First-principles data

Within DFT (LDA), a Ca atom occupying a Na lattice site (Ca_Na) in NaLiBa₂H₆ (P4/mmm) (1 in 4) (remark: doubtful) is found to have a net μ_spin per cell of 0.000 Bohr magnetons and a maximum local spin moment of 0.000 Bohr magnetons.
Within DFT (PBEsol), the neutral Br vacancy (V_Br) (site 1 of 2) in Na₂AgSbBr₆ (R3) (40-atom cell) is found to have a net μ_spin per cell of 1 Bohr magnetons and a maximum local spin moment of 0.391 Bohr magnetons.
Within DFT (r2SCAN), a W atom occupying a Cr lattice site (W_Cr) in VMo₂CrO₆ (R3) (1 in 4) (remark: doubtful: the cell isn't fully relaxed) is found to have a net μ_spin per cell of 10 Bohr magnetons and a maximum local spin moment of 2.428 Bohr magnetons.
A vanadium atom occupying a Ge lattice site in GeCu₂O₄ (C2/c) (1 in 4) was studied in DFT (PBEsol) (remark: doubtful: it relaxed to a cell whose proportions differ from the given one's by over 8%), where its net μ_spin per cell equals 0.001 Bohr magnetons and its maximum local spin moment equals 0.497 Bohr magnetons.
A neutral Si vacancy in Li2SrSiO4 (I-42m) (32-atom cell) was studied in DFT (r2SCAN), where its net μ_spin per cell equals 4 Bohr magnetons and its maximum local spin moment equals 0.732 Bohr magnetons.
Cr substituting for Mg in MgO (Fm-3m) (1 in 27) was studied in DFT (PBEsol), where its net μ_spin per cell equals 4 Bohr magnetons and its maximum local spin moment equals 3.207 Bohr magnetons.
Sr₂In₄O₇N (P1) (close pair) was studied in rev-vdW-DF2, where its net μ_spin per cell equals 2 Bohr magnetons and its maximum local spin moment equals 0.566 Bohr magnetons.
A neutral H interstitial in SrCu2GeS4 (P3221) (24-atom cell) was studied in BEEF-vdW (remark: doubtful: the moment doesn't fit the electron count, so bands are partly filled on this k-mesh), where its net μ_spin per cell equals 0.747 Bohr magnetons and its maximum local spin moment equals 0.142 Bohr magnetons.
Zr substituting for Nb in NbAsO5 (P4/n) (1 in 4) was studied in r²SCAN+rVV10, where its net μ_spin per cell equals 1 Bohr magnetons and its maximum local spin moment equals 0.611 Bohr magnetons.
The neutral W vacancy (V_W) (next to 6 S) in WSTe (P6̄m2) (24-atom cell) was studied in DFT (LDA) (remark: doubtful), where its net μ_spin per cell equals 0.005 Bohr magnetons.
Na substituting for Sr (4-fold site) in SrHfO3 (Cmcm) (25% Na) was studied in r²SCAN+rVV10, where its net μ_spin per cell equals 1 Bohr magnetons and its maximum local spin moment equals 0.138 Bohr magnetons.
Fe substituting for Zn in ilmenite-type ZnSnO3 (R-3) (1 in 8) was studied in TM, where its net μ_spin per cell equals 4.074 Bohr magnetons and its maximum local spin moment equals 3.639 Bohr magnetons.